Simulation summary

According to PBEsol + Boltzmann transport with a constant mean free path, YIrSi₃ (yttrium iridium silicide) (I4mm) (r2SCAN structure) (remark: the same calculation in r2SCAN missed its lab check) has an ordinary Hall effect (OHE) coefficient in a weak a-axis magnetic field at 295 K (negative for electrons) of -0.120 ×10⁻¹⁰ m³/C, a low-field ordinary RH (295 K, H ∥ c) of 2.68 ×10⁻¹⁰ m³/C and an ordinary RH at 295 K (low-field limit, directional average, negative if electron-like) of 0.812 ×10⁻¹⁰ m³/C. According to PBEsol on HSE06 geometries, Fᵢ in zincblende SiGe (an ordered alloy, charge 0, spin 1/2, about Cs symmetry, nucleus: Ge with 4 Si at 2.38 to 2.41 Å, 3.26 Å from the atom with the most spin) (remark: this charge is never the stable one; the isotropic part lacks core polarization) has an isotropic component of the germanium-73 hyperfine tensor of -14.6 MHz and a b(⁷³Ge) (hyperfine tensor with A∥ = a + 2b) of 0.08 MHz. At the r²SCAN-D4//ωB97X-D3(BJ) level, gaseous c-C4H8 (name: cyclobutane) shows an adiabatic IP of 9.35 eV. At the r²SCAN+rVV10 level, a Pca2_1 Hf₀.₅Zr₀.₅O₂ (011) slab in vacuum (4 cation layers) (polar axis c, Hf and Zr in alternate planes, with 1 × (OH⁻ added on the positive face and H⁺ added on the negative face) per 37 Å² cell) (remark: not checked against measurements; sensitive to the arrangement of H) shows an E_vac at the face with positive polarisation charge referenced to E_vac at the face with negative polarisation charge of 1.13 eV and an IP − IP_bare (each from the bulk valence band edge and averaged over both faces) of 0.20 eV. According to ωB97M-V/SMD//B3LYP-D4, the aqueous SiH₃-Cl + HF₂⁻ reaction (Si-Cl bond broken) (3 further explicit waters, etchant at 1 mol/L, associative path) (remark: this method missed its lab check; rough, as its top isn't a saddle) has a Gibbs free energy of activation ΔG‡ at 25 °C for the greatest climb from the reactants or any previously reached minimum of 24.6 kJ mol⁻¹, a log10 of the pseudo-first-order Eyring rate constant per bond in s⁻¹ at 25 °C and 1 mol/L etchant of 8.5 and a log_10 of the per-bond second-order Eyring rate constant (M⁻¹ s⁻¹) at 25 °C in the dilute limit of 8.5. According to scalar-relativistic r²SCAN, the C + O system (two neutral atoms in free space) (lowest electronic state found, classical scattering by the repulsive part of the potential, C striking O at rest, by laboratory energy) (remark: not checked against measurements) has a −(1/N)(dE/dx)_n at E = 175 eV of 94.5 eV Å², a −(1/N)(dE/dx)_n at E = 525 eV of 160 eV Å², a −(1/N)(dE/dx)_n at E = 1751 eV of 197 eV Å² and a −(1/N)(dE/dx)_n at E = 5252 eV of 195 eV Å². At the RPBE//rev-vdW-DF2 level, the surface step CH₂CHCH(CH₂)O* + O* → CH₂CH(O)CHCH* + OH* on the (110) face of molybdenum shows an activation energy Ea (reference: reactants adsorbed separately) of 1.29 eV. According to scalar-relativistic ωB97M-V, an isolated pair of neutral Sr and W atoms (lowest electronic state found, relative to the separate atoms) (remark: not checked against measurements; lacks spin-orbit coupling, which matters here) has an interaction energy at a separation of 1.8 Å of 6.880 eV, an interaction energy at a separation of 2 Å of 3.181 eV, an interaction energy at a separation of 2.2 Å of 1.497 eV, an interaction energy at a separation of 2.4 Å of 0.475 eV, an interaction energy at a separation of 2.6 Å of -0.364 eV and an interaction energy at a separation of 2.8 Å of -0.796 eV. At the PBE0-D3(BJ) level, gaseous Y(SiMe3)3 shows a dipole moment of the molecule, μ of 4.79 D, an ε_HOMO of -5.42 eV, a calculated H-L gap of 3.40 eV, a zero-point vibrational correction of 869.1 kJ mol⁻¹, a molar entropy under standard conditions of pressure, 298 K of 733 J/(mol K) and a harmonic IR peak position of the most intense band of 846 1/cm. According to r²SCAN+rVV10, Au3 cluster adsorbed on graphene (lowest heaped or upright form) has a shortest Au-Au internuclear distance in the cluster of 2.59 Å, a nearest-neighbor distance to a surface C atom of 2.29 Å, a sum of the Bader charges of the cluster atoms of -0.05 e, a net spin magnetisation of the cluster by Hirshfeld partitioning of 0.8 μB and a cluster adhesion energy referenced to the unrelaxed gas-phase cluster in its supported shape (positive means bound) of 1.20 eV. According to r²SCAN+rVV10, the reaction O-H* + Hf(NEtMe)4 → O-Hf(NEtMe)3* + HNEtMe (Hf(NEtMe)4 = tetrakis(ethylmethylamido)hafnium) at a full inhibitor layer of aniline (bound by aniline + OH* → C6H6N* + H2O; 4.2 per nm²) on a-HfO₂ (6.7 OH/nm²) (1.19 nm² cell) (remark: not checked against measurements; a surface atom is drawn up, over an unknown barrier; an unconfirmed saddle; one patch of a glass that a learned potential made) has a TS energy relative to separated reactants of 1.39 eV and a ΔE‡ shift of the TS level by the inhibitor (inhibited − uninhibited, best site on each) of 3.55 eV. According to HISS, a Si dangling bond (backed by two Si and one Ge) with added H near the interface of HfO2/SiO2 on Si0.5Ge0.5(001) strained to Si (0.6 Å into the Si0.5Ge0.5 from interface 4, the lower (001) face of Si0.5Ge0.5 against SiO2) (remark: one site in one model; shallow levels aren't counted; a lower structure may be missing) has a sole stable charge state within the Si₀.₅Ge₀.₅ band gap of 0.00 e. At the HSE06-D3(BJ)//r²SCAN+rVV10 level, the ligand transfer F* + Si(CH3)4 → CH3* + SiF(CH3)3, which hands CH3 to a top Si atom (originally bonded to 3 O and 1 F) on amorphous SiO2 with 4.1 F per nm² (1.45 nm² cell) (remark: r2SCAN+rVV10 missed its lab check on barriers; one patch of a glass that a learned potential made) shows an intrinsic barrier from the adsorbed state of 2.69 eV, a TS energy relative to separated reactants of 2.13 eV, a reverse activation energy from the adsorbed products of 2.64 eV and an effective activation energy Ea,eff (largest uphill climb from any state to a later one, desorption included) of 2.69 eV. According to a collision-limit estimate on ωB97M(2)//PBE0-D3(BJ), the gas-phase reaction CI4 → CI3 + I (remark: not checked against measurements) has a log10 of the upper-bound first-order rate constant (s⁻¹) in the high-pressure limit at 200 °C of -0.2, a log10 of the upper-bound first-order rate constant (s⁻¹) in the high-pressure limit at 300 °C of 2.9 and a log10 of the upper-bound first-order rate constant (s⁻¹) in the high-pressure limit at 400 °C of 5.1. At the r²SCAN-D4//ωB97X-D3(BJ) level, the gas-phase dissociative ionization e⁻ + MoEtCl4 → MoEtCl3⁺ (rearranged) + Cl + 2 e⁻ (remark: not checked against measurements) shows a thermochemical threshold at 0 K of 10.30 eV. According to r²SCAN, interstitial O at the metastable form of the coincidence interface of Si-terminated NiSi2(111) with N-terminated TiN(111) (one solute atom per 0.88 nm², matched at 7:12 surface cells, rotated by 10.9°, TiN strained by -2.8% and -2.8%) (remark: this method missed its lab check; an idealized interface, with no sites tried inside the TiN; the clean interface may be only metastable; a lower, rearranged form isn't counted; the fracture surfaces are metastable; a lower, rearranged form on a fracture surface isn't counted; the conductor would break within itself first) has a Rice-Wang strengthening energy per solute atom (positive = strengthening, negative = embrittling), solute remaining on the TiN surface of 2.16 eV and a shift in the work of separation per unit interface area due to segregation, for cleavage leaving the solute on TiN of 0.39 J/m2. At the r²SCAN with semicore states level, a Ga atom (bonded to 6 O at 1.92 to 2.32 Å) in amorphous InGaO_x (In/Ga = 1/5) (defect-free, quenched sample 2) (remark: such values missed their lab check; a learned potential made the glass) shows a gallium-71 quadrupolar coupling C_Q of -10.0 MHz. According to B2GP-PLYP-D3(BJ)//ωB97X-D3(BJ), the gas-phase dissociation GaMe2(OSiMe3) → GaMe(OSiMe3) + CH3 (remark: not checked against measurements) has a bond strength (BDE, 0 K) of 3.13 eV. According to LAK on r²SCAN geometries, an O atom (bonded to 3 In and 1 Ga; 3.81 Å from the defect) at an O vacancy (charge +2; the missing O was bonded to 4 In; nearest metals In at 2.0 Å, In at 2.2 Å, In at 2.3 Å, In at 3.0 Å and Ga at 3.2 Å) in amorphous InGaO_x (In/Ga = 3/1) (remark: such values missed their lab check; a learned potential made the glass) has a C_Q(¹⁷O) of 1.41 MHz. According to r²SCAN+rVV10, the ligand transfer F* + BCl3 → Cl* + BFCl2, which hands Cl to a top Ga atom (originally bonded to 5 F) on GaF3(01-12) at its fivefold site (2.01 nm² cell) (remark: this method missed its lab check on barriers; a lower path may exist; the ligand ends on another atom; the saddle may be that of another motion) has an effective activation energy Ea,eff (largest uphill climb from any state to a later one, desorption included) of 0.34 eV. According to rev-vdW-DF2, *CH₃C → *CH₂C + *H on the Co/Si-terminated CoSi(100) facet (remark: this method missed its lab check) has an activation energy (Ea) relative to the adsorbed reactant state of 0.69 eV. At the scalar-relativistic LDA level, a single gas-phase pair of neutral Cu atoms (lowest electronic state found, relative to the separate atoms) (remark: not checked against measurements) shows an interaction energy at a separation of 1.2 Å of 30.87 eV, an interaction energy at a separation of 1.3 Å of 17.79 eV, an interaction energy at a separation of 1.4 Å of 9.676 eV, an interaction energy at a separation of 1.5 Å of 4.620 eV, an interaction energy at a separation of 1.6 Å of 1.469 eV and an interaction energy at a separation of 1.8 Å of -1.637 eV. According to RPBE//rev-vdW-DF2, the reaction CH3OH* → CH3* + OH* on Al/Rh-terminated RhAl(110) (remark: not checked against measurements) has a reaction energy with each species adsorbed separately of -0.28 eV. At the r²SCAN level, an O atom (bonded to 2 In and 2 Zn at 1.97 to 2.19 Å) in a-InGaZnO₄ model prepared by cooling at 3 K/ps (defect-free, quenched sample 7) (remark: such values missed their lab check; a learned potential made the glass) shows a C_Q(¹⁷O) of 2.80 MHz and an asymmetry ηQ of the quadrupole coupling tensor of 0.32. At the optB88-vdW//rev-vdW-DF2 level, C₂H₅ adsorbed on the W(110) surface (remark: the same calculation in rev-vdW-DF2 missed its lab check) shows a formation energy ΔEf with respect to gaseous CH₄ and H₂ of 0.51 eV. At the RPBE//rev-vdW-DF2 level, the reaction 1.321 MoSi2(s) + MoCl5(g) → 0.4643 Mo5Si3(s) + 5/4 SiCl4(g) (remark: this method missed its lab check, putting depositions too far uphill) shows an electronic reaction energy ΔEr of -2.53 eV, a Gibbs free energy of reaction at 200 °C and 1 bar partial pressure of each gas of -2.60 eV, a Gibbs free energy of reaction at 300 °C and 1 bar partial pressure of each gas of -2.62 eV and a Gibbs free energy of reaction at 400 °C and 1 bar partial pressure of each gas of -2.63 eV. According to r²SCAN+rVV10, a vacuum-separated Hf₀.₅Zr₀.₅O₂ (1̄11) slab containing 6 cation layers and constructed from the monoclinic structure (space group P21/c) (Hf and Zr in alternate planes, bare, doped with 2 Y for Hf and 1 O vacancy per 44 Å² cell, dopants in the outermost cation layer) (remark: this method missed its lab check) has an energy change on moving Y from the middle of the film to this layer (negative if favorable) of -1.122 eV per Y. According to PBEsol ΔSCF on r²SCAN+rVV10 geometries, a Cl atom (bonded to Si; Cl-Si 2.04 Å; one of 4 alike) of intact adsorbed Si2Cl6 on β-Si3N4(0001) with 6.0 NH2 and 6.0 NH per nm² (coverage 0.67 per nm²) (remark: not checked against measurements) has a Cl 2p3/2 binding energy shift relative to Cl bonded to Si in gas-phase Si₂Cl₆ of -2.52 eV. According to scalar-relativistic LDA, the P + Cr system (two neutral atoms in free space) (lowest electronic state found, relative to the separate atoms) (remark: not checked against measurements) has an interaction energy at a separation of 0.2 Å of 6969.9 eV, an interaction energy at a separation of 0.25 Å of 4460.9 eV, an interaction energy at a separation of 0.3 Å of 2953.8 eV, an interaction energy at a separation of 0.35 Å of 2000.7 eV, an interaction energy at a separation of 0.4 Å of 1403.1 eV and an interaction energy at a separation of 0.45 Å of 1015.7 eV. According to PBEsol + a Boltzmann size-effect model, D019 Al₃Y (averaged over orientations, single crystal with fully diffuse surfaces) (remark: not checked against measurements; its bulk resistivity comes from a calculation that missed its lab check) has a film resistivity ρ at t = 5 nm, T = 295 K of 38.5 μΩ-cm, a film resistivity ρ at t = 10 nm, T = 295 K of 29.4 μΩ-cm, a film resistivity ρ at t = 20 nm, T = 295 K of 24.4 μΩ-cm and a film resistivity ρ at t = 50 nm, T = 295 K of 21.5 μΩ-cm. According to transition-state theory on rev-vdW-DF2//r²SCAN+rVV10, the reaction Ru(EtCp)2 → C14H17Ru* + H* (by C-H scission; Ru(EtCp)2 = bis(ethylcyclopentadienyl)ruthenium) at a full inhibitor layer of trichloro(propyl)silane (bound by Si(nPr)Cl3 → SiC3H7Cl* + 2 Cl*; 1.3 per nm²) on pristine Ru(0001) (1.57 nm² cell, gas at 10 Pa) (remark: not checked against measurements; from a constrained structure, not a true saddle; the inhibitors move aside, over an unknown barrier; with estimated vibrations) has a log10 of the site-normalized net reaction rate in s⁻¹ at 150 °C, with competing channels neglected of 4.2, a log10 of the site-normalized net reaction rate in s⁻¹ at 250 °C, with competing channels neglected of 4.1 and a log10 of the site-normalized net reaction rate in s⁻¹ at 350 °C, with competing channels neglected of 4.1. According to B2GP-PLYP-D3(BJ)//ωB97X-D3(BJ), the gas-phase dissociative electron attachment e⁻ + HtBu-amd → (CH3)3CNHC(CH2)NC(CH3)3 + H⁻ (parent molecule: N,N'-di-tert-butylacetamidine) (remark: not checked against measurements) has a thermochemical threshold at 0 K of 3.54 eV.